Simulation summary

We ran ωB97M-V//ωB97X-D3(BJ) on the gas-phase dissociation IrF(NH2) → Ir(NH2) + F (remark: not checked against measurements; a ground state's spin is unsure) and found that its BDE at 0 K is 4.68 eV.
We ran B2GP-PLYP-D3(BJ)//ωB97X-D3(BJ) on the gas-phase dissociation SbHF2 → SbF2 + H (remark: not checked against measurements) and found that its BDE at 0 K is 2.61 eV.
When the reaction LaCl<sub>3</sub>(C<sub>2</sub>H<sub>4</sub>)(g) → LaCl<sub>2</sub>(C<sub>2</sub>H<sub>4</sub>)(g) + Cl(g) is calculated with PBE0-D3(BJ)//ωB97X-D3(BJ) (remark: not checked against measurements), the BDE at 0 K is 4.59 eV.
When the gas-phase dissociation BMe(PH3) → BMe + PH3 is calculated with CCSD(T)//ωB97X-D3(BJ) (remark: not checked against measurements; a ground state's spin is unsure), the BDE at 0 K is 0.01 eV.
When the gas-phase dissociation HfO(OH)2 → Hf(OH)2 + O is calculated with CCSD(T)//ωB97X-D3(BJ) (remark: not checked against measurements), the BDE at 0 K is 6.80 eV.
We ran PBE0-D3(BJ)//ωB97X-D3(BJ) on the gas-phase dissociation TiCl(NMe2)2 → TiCl(NMe2) + NMe2 (remark: not checked against measurements) and found that its BDE at 0 K is 3.41 eV.
When the gas-phase dissociation CF3CH2CF3 → CF3CH2CF2 + F (parent molecule: 1,1,1,3,3,3-hexafluoropropane) is calculated with ωB97M-V//ωB97X-D3(BJ) (remark: not checked against measurements), the BDE at 0 K is 5.40 eV.
When the gas-phase dissociation ZnCl(NEt2) → Zn(NEt2) + Cl is calculated with r2SCAN-D4//ωB97X-D3(BJ) (remark: not checked against measurements), the BDE at 0 K is 4.63 eV.
When the reaction BFBr<sub>2</sub>(g) → BBr<sub>2</sub>(g) + F(g) is calculated with r2SCAN-D4//ωB97X-D3(BJ) (remark: not checked against measurements), the BDE at 0 K is 6.84 eV.
We ran PBE0-D3(BJ)//ωB97X-D3(BJ) on the gas-phase dissociation SnCp → Sn + Cp (remark: not checked against measurements; an atom's spin-orbit lowering may be too small) and found that its BDE at 0 K is 2.40 eV.
We ran r2SCAN-D4//ωB97X-D3(BJ) on the gas-phase dissociation TaCl3(NMe2) → TaCl3 + NMe2 (remark: not checked against measurements; a ground state's spin is unsure) and found that its BDE at 0 K is 3.68 eV.
When the gas-phase dissociation BMe(OH2) → B(OH2) + CH3 is calculated with B2GP-PLYP-D3(BJ)//ωB97X-D3(BJ) (remark: not checked against measurements), the BDE at 0 K is 3.85 eV.
When the gas-phase dissociation Sc(SiMe3)Cl2 → ScCl2 + SiMe3 is calculated with ωB97M-V//ωB97X-D3(BJ) (remark: not checked against measurements), the BDE at 0 K is 2.27 eV.
We ran ωB97M-V//ωB97X-D3(BJ) on the gas-phase dissociation Cu(acac)(N2) → Cu(acac) + N2 (acac: acetylacetonato) (remark: not checked against measurements) and found that its BDE at 0 K is 0.64 eV.
We ran CCSD(T)//ωB97X-D3(BJ) on the reaction GeF<sub>2</sub>I<sub>2</sub>(g) → GeF<sub>2</sub>I(g) + I(g) (remark: not checked against measurements) and found that its BDE at 0 K is 2.55 eV.
We ran PBE0-D3(BJ)//ωB97X-D3(BJ) on the gas-phase dissociation SbH2Me → SbH2 + CH3 (remark: not checked against measurements) and found that its BDE at 0 K is 2.36 eV.
When the reaction CH<sub>2</sub>CN(g) → CH<sub>2</sub>C(g) + N(g) (parent molecule: cyanomethyl radical) is calculated with B2GP-PLYP-D3(BJ)//ωB97X-D3(BJ) (remark: not checked against measurements), the BDE at 0 K is 6.47 eV.
When the gas-phase atomization of CH to C + H is calculated with B2GP-PLYP-D3(BJ)//ωB97X-D3(BJ) (remark: not checked against measurements), the BDE at 0 K is 3.36 eV.
When the reaction NbF<sub>5</sub>(g) → NbF<sub>4</sub>(g) + F(g) is calculated with B2GP-PLYP-D3(BJ)//ωB97X-D3(BJ) (remark: not checked against measurements), the BDE at 0 K is 5.30 eV.
When the gas-phase dissociation Ir(PF3) → Ir + PF3 is calculated with B2GP-PLYP-D3(BJ)//ωB97X-D3(BJ) (remark: not checked against measurements; includes a large, rough spin-orbit shift), the BDE at 0 K is 2.79 eV.
When the reaction ClCO(g) → CO(g) + Cl(g) is calculated with PBE0-D3(BJ)//ωB97X-D3(BJ) (remark: not checked against measurements), the BDE at 0 K is 0.68 eV.
When the gas-phase dissociation Pt(MeCp)Me3 → PtMe3 + MeCp is calculated with B2GP-PLYP-D3(BJ)//ωB97X-D3(BJ) (remark: not checked against measurements), the BDE at 0 K is 3.51 eV.
When the gas-phase dissociation SiH2(nPr) → SiH(nPr) + H is calculated with PBE0-D3(BJ)//ωB97X-D3(BJ) (remark: not checked against measurements), the BDE at 0 K is 2.94 eV.
We ran ωB97M-V//ωB97X-D3(BJ) on the gas-phase dissociation NCl3 → NCl2 + Cl (remark: not checked against measurements) and found that its BDE at 0 K is 1.48 eV.
When the reaction HfHCl<sub>2</sub>(g) → HfCl<sub>2</sub>(g) + H(g) is calculated with r2SCAN-D4//ωB97X-D3(BJ) (remark: not checked against measurements), the BDE at 0 K is 3.15 eV.
When the gas-phase dissociation SnH2(OMe) → SnH(OMe) + H is calculated with B2GP-PLYP-D3(BJ)//ωB97X-D3(BJ) (remark: not checked against measurements), the BDE at 0 K is 1.36 eV.
We ran B2GP-PLYP-D3(BJ)//ωB97X-D3(BJ) on the gas-phase dissociation IrMe(CO)2 → Ir(CO)2 + CH3 (remark: not checked against measurements) and found that its BDE at 0 K is 2.39 eV.
When the gas-phase dissociation Rh(NMe2) → Rh + NMe2 is calculated with CCSD(T)//ωB97X-D3(BJ) (remark: not checked against measurements; a ground state's spin is unsure; an atom's spin-orbit lowering may be too small), the BDE at 0 K is 2.26 eV.
We ran ωB97M-V//ωB97X-D3(BJ) on the gas-phase dissociation GeMe2F → GeMe2 + F (remark: not checked against measurements; a structure keeps a stray imaginary mode) and found that its BDE at 0 K is 4.30 eV.
When the gas-phase dissociation TiCl(OEt) → TiCl + OEt is calculated with CCSD(T)//ωB97X-D3(BJ) (remark: not checked against measurements; a structure keeps a stray imaginary mode), the BDE at 0 K is 5.12 eV.
We ran B2GP-PLYP-D3(BJ)//ωB97X-D3(BJ) on the reaction SnH(NH<sub>2</sub>)<sub>2</sub>(g) → Sn(NH<sub>2</sub>)<sub>2</sub>(g) + H(g) (remark: not checked against measurements) and found that its BDE at 0 K is 0.91 eV.
We ran PBE0-D3(BJ)//ωB97X-D3(BJ) on the reaction RuF₂(CO)₄(g) → RuF(CO)₄(g) + F(g) (remark: not checked against measurements) and found that its BDE at 0 K is 3.75 eV.